First-principles data

At the PBEsol level, the point defect Ti_Hf in trigonal C1 Hf6 N1 (P-31c) (1 of 24 replaced) shows a ΔE_sub of 0.13 eV.
According to PBEsol, the point defect Sn_In in tetragonal ordered LaAg2In0.5Ga1.5 (P-4m2) (1 of 4 replaced) has a ΔE_sub of -0.34 eV.
According to LDA, Rh substituting for In (site 1 of 2) in bixbyite In2O3 (Ia-3) (1 in 16) (remark: doubtful: it includes the strain energy of another functional's geometry) has a ΔE_sub of 2.32 eV.
At the r2SCAN level, Ga substituting for Tl (site 1 of 2) in TlInBr3 (R3) (1 in 6) shows a ΔE_sub of 1.07 eV.
At the r2SCAN+D3(BJ) level, the point defect K_Sr in cubic Au4 Sn1 Sr1 (F-43m) (1 of 4 replaced) (remark: doubtful: it includes the strain energy of another functional's geometry) shows a ΔE_sub of 1.85 eV.
At the PBEsol level, the point defect Ir_Ge in hexagonal Co1 Ge1 Mn1 (P63/mmc) (1 of 12 replaced) shows a ΔE_sub of 1.01 eV.
According to MS-PBEl, the point defect Mo_Pt in cubic In2 Pt1 (Fm-3m) (1 of 8 replaced) (remark: doubtful: it includes the strain energy of another functional's geometry) has a ΔE_sub of 3.63 eV.
According to PET-OMAD-S (machine-learned potential), the point defect Pt_Ag (next to 11 Ag and 1 Al) in monoclinic Ag6 Al1 (C2/m) (1 of 24 replaced) has a ΔE_sub of -0.28 eV.
According to PBEsol, the point defect Zn_Co in Hg2CuTi-type Mn2CoGe (1 of 8 replaced) (remark: doubtful) has a ΔE_sub of 1.50 eV.
At the r2SCAN+rVV10 level, the point defect W_Zr in trigonal N4 Y3 Zr2 (P-3m1) (1 of 8 replaced) shows a ΔE_sub of 3.99 eV.
According to HSE06, Ag substituting for Co in L12 TaCo3 (Pm-3m) (1 in 24) (remark: doubtful: it includes the strain energy of another functional's geometry) has a ΔE_sub of 1.72 eV.
At the rVV10 level, O substituting for Se in alpha-GeSe (Pnma) (1 in 16) shows a ΔE_sub of -1.45 eV.
According to r2SCAN+rVV10, the point defect Pt_Ni in a sheet of Ni1 S2 (1 of 8 replaced) has a ΔE_sub of 0.03 eV.
At the HSE06 level, the point defect Te_Bi (site 1 of 2) in tetragonal ordered K0.5Na0.5MgBi (P4mm) (1 of 8 replaced) (remark: doubtful: it includes the strain energy of another functional's geometry) shows a ΔE_sub of -0.25 eV.
At the r2SCAN+D3(BJ)+SOC level, the point defect C_P (site 1 of 2) in monoclinic Al3 As2 P1 (Pm) (1 of 8 replaced) shows a ΔE_sub of 2.55 eV.
According to vdW-DF, La substituting for Ba in Rb2BaO2 (C2/m) (1 in 7) (remark: doubtful: it includes the strain energy of another functional's geometry) has a ΔE_sub of -1.95 eV.
At the r2SCAN level, the point defect W_Al in 211 MAX phase Ti2AlC (1 of 8 replaced) shows a ΔE_sub of 2.61 eV.
At the r2SCAN level, the point defect Gd_Y (14-fold site) in trigonal In2 Ru1 Y6 (P31m) (1 of 18 replaced) (remark: doubtful: it includes the strain energy of another functional's geometry) shows a ΔE_sub of -0.13 eV.
At the rev-vdW-DF2 level, the point defect Au_Si in C40 MoSi2 (1 of 18 replaced) (remark: doubtful: it includes the strain energy of another functional's geometry) shows a ΔE_sub of 1.67 eV.
At the r2SCAN level, the point defect Na_Ca in hexagonal ordered Sr0.5Ca0.5Pd2Sn (P-6m2) (1 of 4 replaced) shows a ΔE_sub of 1.52 eV.
At the MS-B86bl level, the point defect Se_O (site 2 of 4) in orthorhombic Ga2 Ge1 O5 (Pnnm) (1 of 20 replaced) (remark: doubtful: it includes the strain energy of another functional's geometry) shows a ΔE_sub of 3.64 eV.
At the optB88-vdW level, Hg substituting for Ga in LaPdGa (P-6m2) (1 in 12) (remark: doubtful: it includes the strain energy of another functional's geometry) shows a ΔE_sub of 0.53 eV.
According to PBEsol, Ba substituting for Ca in CaCu3O4 (Cmmm) (1 in 4) (remark: doubtful) has a ΔE_sub of 0.63 eV.
According to r2SCAN, La substituting for Hf in HfSi2C3 (Imm2) (1 in 9) has a ΔE_sub of 2.80 eV.